ordered Hf₀.₂₅Zr₀.₇₅N (space group R3̄m)
functional: DFT (PBEsol)
total magnetic moment per atom: 0.00 Bohr magnetons per atom

Ba₂Cu₃Ge₅ (space group Ibam)
functional: r2SCAN meta-GGA
total magnetic moment per atom: 0.00 Bohr magnetons per atom